DFT results

| formula | system | method | distance from Hf to C (the 3 nearest C among the neighbors of Hf and of its starting site) [Å] | stretching force constant between Hf and C (the 3 nearest C among the neighbors of Hf and of its starting site) [eV/Å²] | distance from Hf to Si (the 3 nearest Si among the neighbors of Hf and of its starting site) [Å] | stretching force constant between Hf and Si (the 3 nearest Si among the neighbors of Hf and of its starting site) [eV/Å²] | distance from Hf to Si (the 4th nearest Si among the neighbors of Hf and of its starting site) [Å] | stretching force constant between Hf and Si (the 4th nearest Si among the neighbors of Hf and of its starting site) [eV/Å²] |
|---|---|---|---|---|---|---|---|---|
| 3C-SiC | substitutional Hf impurity at the C site, charge +2, Hf relaxed off the site, like an interstitial beside a vacancy | r2SCAN | 2.17 | 10.8 | 2.36 | 17.9 | 3.02 | 1.5 |